Calculations on Cu4Nb3WO12 (R-3) with r2SCAN meta-GGA yield an average volume per atom of 10.9 Å^3/atom.
Calculations on Mo3As5 (P-4n2) with r2SCAN+rVV10 yield a density of 8.48 g/cm^3, an energy relative to competing phases of 224 meV atom⁻¹, a crystal binding energy relative to isolated atoms of 4.25 eV atom⁻¹ and a density of states at the Fermi level of 0.41 per eV per atom.
With HSE06+D3, we obtain for Cu₅TeS₄ (P3̄m1) a total magnetic moment per atom of 0.01 μB per atom.
Calculations on the sodium magnesium tungsten oxide Na₄MgWO₆ (C2) with r2SCAN+rVV10 yield a density of 4.94 g/cm^3, an energy relative to competing phases of 12 meV atom⁻¹ and a crystal binding energy relative to isolated atoms of 4.98 eV atom⁻¹.
Calculations on SrLa2ZnO5 (C2/m) with r2SCAN meta-GGA yield a computed smallest direct band-gap energy Eg,dir of 2.97 eV.
Calculations on YSe₂F (P2₁) with r2SCAN+rVV10 yield a total magnetic moment per atom of 0.00 μB per atom.
With HSE06 hybrid DFT, we obtain for Sr₃La₃Al₃Ti₂ReO₁₈ (Cm) a computed band gap of 2.51 eV.
With r2SCAN+U, we obtain for the cesium cerium chloride CsCeCl₃ (Pnma) a maximum local magnetic moment of 1.53 μ_B, a magnetization of 0.13 T, an absolute value of the spin polarization at EF of 100 % and a lowest energy among non-FM spin configurations, referenced to FM of 26 meV per magnetic atom.
With r2SCAN meta-GGA, we obtain for intermetallic PtAg (P6₃/mmc) a total magnetic moment per atom of 0.00 μB per atom.
Calculations on Ba₃Sc₂GeV₂AsO₅ (I4mm) with r2SCAN meta-GGA yield an average volume per atom of 18.1 Å^3/atom.
Calculations on Ba₃Fe₂Sc₂Nb₂As₂N₆S (I4/mmm) with r2SCAN meta-GGA yield a formation enthalpy of -1.24 eV atom⁻¹.
With r2SCAN+DMFT at 600 K with a fixed double counting, we obtain for TiTa₄Se₂S₆ (P6₃/mmc) (double counting: fixed, bands: r2scan, kelvin: 600) a magnetic-ion contribution to the states at the poorer edge of the DMFT gap (0 if there is no gap or a wide band sets it) of 0.00 %.
Calculations on RuReO4 (P-421m) (double counting: following, bands: r2scan, kelvin: 600) with r2SCAN+DMFT at 600 K yield a magnetic-ion contribution to the states at the poorer edge of the DMFT gap (0 if there is no gap or a wide band sets it) of 0.00 %.
With G0W0 from r2SCAN, we obtain for ScAl(OH)₂F₄ (Imma) a minimum over k of Ec(k) − Ev(k) in r2SCAN-based G0W0 of 10.12 eV and a G₀W₀/r²SCAN gap difference Eg(direct) − Eg(fundamental) of 0.00 eV.
With r2SCAN meta-GGA, we obtain for SrMn2ScAsO3 (I4mm) a K0 of 96 GPa.
With r2SCAN+rVV10, we obtain for the magnesium mercury telluride MgHg₇Te₈ (P4̄m2) a total magnetic moment per atom of 0.00 μB per atom.
With r2SCAN meta-GGA, we obtain for Cu5Si2 (P4/mmm) a formation enthalpy of 0.05 eV atom⁻¹.
With HSE06 hybrid DFT, we obtain for the barium iron oxide BaFe₂O₄ (Cmc2₁) a total magnetic moment per atom of 0.00 μB per atom.
Calculations on the nickel molybdenum nitride NiMoN₂ (Amm2) with r2SCAN meta-GGA yield a modulus of rigidity of 133 GPa and a modulus of elasticity in tension of 347 GPa.
With r2SCAN+rVV10, we obtain for the rhodium titanium sulfide RhTiS₃ (R3̄) a maximum local magnetic moment of 0.60 μ_B, a magnetization of 0.00 T, an absolute value of the spin polarization at EF of 0.00 % and a lowest energy among non-FM spin configurations, referenced to FM of -13 meV per magnetic atom.
With a learned potential, on a structure that the potential relaxed and DFT didn't, we obtain for the cobalt palladium sulfide Co₂Pd₄S (P4/mmm) a volume after relaxation with a machine-learning interatomic potential instead of DFT of 14.17 Å^3/atom, an E_f (MLIP energy and geometry, not DFT-relaxed) of -0.041 eV atom⁻¹ and a MLP-predicted formation energy with respect to competing phases for a structure relaxed by the MLP only, without DFT of 151 meV atom⁻¹.
With DFT (PBEsol), we obtain for the (111) surface of V2Fe4BeSi (P4/mmm) (no spin) a surface energy of 3.57 J/m^2.
Calculations on intermetallic W₄Al (I4/m) with r2SCAN meta-GGA yield a modulus of rigidity of 134 GPa and a modulus of elasticity in tension of 345 GPa.
Calculations on the titanium bismuth nitride Ti₃BiN (Pm3̄m) (double counting: fixed, bands: r2scan, kelvin: 600) with r2SCAN+DMFT at 600 K with a fixed double counting yield a magnetic-ion contribution to the states at the poorer edge of the DMFT gap (0 if there is no gap or a wide band sets it) of 0.00 %.